[r2SCAN+rVV10 shifted to the HSE06 gap] Tl2Cd(CO3)2 (R-3m): direct-transition absorption onset at α = 1 × 10⁴ cm⁻¹ = 5.39 eV, calculated absorption onset energy minus bandgap = 0.89 eV, direct-transition absorption onset at α = 10 × 10⁴ cm⁻¹ = 5.43 eV, α_dir(589 nm) = 0.00 per μm, theoretical maximum power conversion efficiency of a 0.5 μm thick solar cell from direct absorption = 0.0 %
[r2SCAN+rVV10 shifted to the HSE06 gap] trigonal MgBr₂ (magnesium bromide) (#164): direct-transition absorption onset at α = 1 × 10⁴ cm⁻¹ = 5.70 eV, calculated absorption onset energy minus bandgap = 0.12 eV, direct-transition absorption onset at α = 10 × 10⁴ cm⁻¹ = 6.53 eV, α_dir(589 nm) = 0.00 per μm, theoretical maximum power conversion efficiency of a 0.5 μm thick solar cell from direct absorption = 0.0 %
[r2SCAN shifted to the HSE06 gap] tetragonal SrCaGe₂N₄ (#82): direct-transition absorption onset at α = 1 × 10⁴ cm⁻¹ = 3.95 eV, calculated absorption onset energy minus bandgap = 0.07 eV, direct-transition absorption onset at α = 10 × 10⁴ cm⁻¹ = 5.06 eV, α_dir(589 nm) = 0.00 per μm, theoretical maximum power conversion efficiency of a 0.5 μm thick solar cell from direct absorption = 0.1 %
[r2SCAN shifted to the HSE06 gap] monoclinic Rb₂NaAl₃F₁₂ (#11): direct-transition absorption onset at α = 1 × 10⁴ cm⁻¹ = 9.52 eV, calculated absorption onset energy minus bandgap = 0.17 eV, direct-transition absorption onset at α = 10 × 10⁴ cm⁻¹ = 10.62 eV, α_dir(589 nm) = 0.00 per μm, theoretical maximum power conversion efficiency of a 0.5 μm thick solar cell from direct absorption = 0.0 %
[r2SCAN shifted to the HSE06 gap] monoclinic SrCa₅O₆ (#12): direct-transition absorption onset at α = 1 × 10⁴ cm⁻¹ = 5.50 eV, calculated absorption onset energy minus bandgap = 0.31 eV, direct-transition absorption onset at α = 10 × 10⁴ cm⁻¹ = 5.75 eV, α_dir(589 nm) = 0.00 per μm, theoretical maximum power conversion efficiency of a 0.5 μm thick solar cell from direct absorption = 0.0 %
[r2SCAN shifted to the HSE06 gap] double perovskite strontium gadolinium tantalate: direct-transition absorption onset at α = 1 × 10⁴ cm⁻¹ = 5.47 eV, calculated absorption onset energy minus bandgap = 0.18 eV, direct-transition absorption onset at α = 10 × 10⁴ cm⁻¹ = 5.93 eV, α_dir(589 nm) = 0.00 per μm, theoretical maximum power conversion efficiency of a 0.5 μm thick solar cell from direct absorption = 0.0 %
[r2SCAN shifted to the HSE06 gap] orthorhombic CsMgPuF₆ (#74): direct-transition absorption onset at α = 1 × 10⁴ cm⁻¹ = 4.01 eV, calculated absorption onset energy minus bandgap = 0.02 eV, direct-transition absorption onset at α = 10 × 10⁴ cm⁻¹ = 4.61 eV, α_dir(589 nm) = 0.00 per μm, theoretical maximum power conversion efficiency of a 0.5 μm thick solar cell from direct absorption = 0.0 %
[r2SCAN shifted to the HSE06 gap] orthorhombic yttrium molybdate (#60): direct-transition absorption onset at α = 1 × 10⁴ cm⁻¹ = 5.57 eV, calculated absorption onset energy minus bandgap = 0.10 eV, direct-transition absorption onset at α = 10 × 10⁴ cm⁻¹ = 5.75 eV, α_dir(589 nm) = 0.00 per μm, theoretical maximum power conversion efficiency of a 0.5 μm thick solar cell from direct absorption = 0.0 %
[r2SCAN+rVV10 shifted to the HSE06 gap] monoclinic C₈H₅NO₅ (#14): direct-transition absorption onset at α = 1 × 10⁴ cm⁻¹ = 3.06 eV, calculated absorption onset energy minus bandgap = 0.01 eV, direct-transition absorption onset at α = 10 × 10⁴ cm⁻¹ = 3.07 eV, α_dir(589 nm) = 0.00 per μm, theoretical maximum power conversion efficiency of a 0.5 μm thick solar cell from direct absorption = 4.0 %
[r2SCAN+rVV10 shifted to the HSE06 gap] Rb6AuI2Br3 (C2/m): direct-transition absorption onset at α = 1 × 10⁴ cm⁻¹ = 4.03 eV, calculated absorption onset energy minus bandgap = 0.05 eV, direct-transition absorption onset at α = 10 × 10⁴ cm⁻¹ = 4.03 eV, α_dir(589 nm) = 0.00 per μm, theoretical maximum power conversion efficiency of a 0.5 μm thick solar cell from direct absorption = 0.0 %
[r2SCAN shifted to the HSE06 gap] orthorhombic Fr₂TlF₃ (#63): direct-transition absorption onset at α = 1 × 10⁴ cm⁻¹ = 3.65 eV, calculated absorption onset energy minus bandgap = 0.08 eV, direct-transition absorption onset at α = 10 × 10⁴ cm⁻¹ = 4.52 eV, α_dir(589 nm) = 0.00 per μm, theoretical maximum power conversion efficiency of a 0.5 μm thick solar cell from direct absorption = 0.7 %
[r2SCAN+rVV10 shifted to the HSE06 gap] monoclinic LiBaAuS₂ (#13): direct-transition absorption onset at α = 1 × 10⁴ cm⁻¹ = 3.17 eV, calculated absorption onset energy minus bandgap = 0.57 eV, direct-transition absorption onset at α = 10 × 10⁴ cm⁻¹ = 3.53 eV, α_dir(589 nm) = 0.00 per μm, theoretical maximum power conversion efficiency of a 0.5 μm thick solar cell from direct absorption = 2.4 %
[r2SCAN+rVV10 shifted to the HSE06 gap] triclinic C₇H₁₅ClN₂O₄ (#1): direct-transition absorption onset at α = 1 × 10⁴ cm⁻¹ = 7.20 eV, calculated absorption onset energy minus bandgap = 0.85 eV, direct-transition absorption onset at α = 10 × 10⁴ cm⁻¹ = 8.83 eV, α_dir(589 nm) = 0.00 per μm, theoretical maximum power conversion efficiency of a 0.5 μm thick solar cell from direct absorption = 0.0 %
[r2SCAN+U shifted to the HSE06 gap] tavorite-type basic ferric sulfate (#15): direct-transition absorption onset at α = 1 × 10⁴ cm⁻¹ = 3.91 eV, calculated absorption onset energy minus bandgap = 0.11 eV, direct-transition absorption onset at α = 10 × 10⁴ cm⁻¹ = 4.05 eV, α_dir(589 nm) = 0.00 per μm, theoretical maximum power conversion efficiency of a 0.5 μm thick solar cell from direct absorption = 0.1 %
[r2SCAN+rVV10 shifted to the HSE06 gap] monoclinic Ba₂CdCl₆ (#14): direct-transition absorption onset at α = 1 × 10⁴ cm⁻¹ = 5.88 eV, calculated absorption onset energy minus bandgap = 0.21 eV, direct-transition absorption onset at α = 10 × 10⁴ cm⁻¹ = 6.33 eV, α_dir(589 nm) = 0.00 per μm, theoretical maximum power conversion efficiency of a 0.5 μm thick solar cell from direct absorption = 0.0 %
[r2SCAN+U shifted to the HSE06 gap] rhombohedral ScCr₂VO₆ (#146): direct-transition absorption onset at α = 1 × 10⁴ cm⁻¹ = 3.12 eV, calculated absorption onset energy minus bandgap = 0.01 eV, direct-transition absorption onset at α = 10 × 10⁴ cm⁻¹ = 3.97 eV, α_dir(589 nm) = 0.00 per μm, theoretical maximum power conversion efficiency of a 0.5 μm thick solar cell from direct absorption = 2.2 %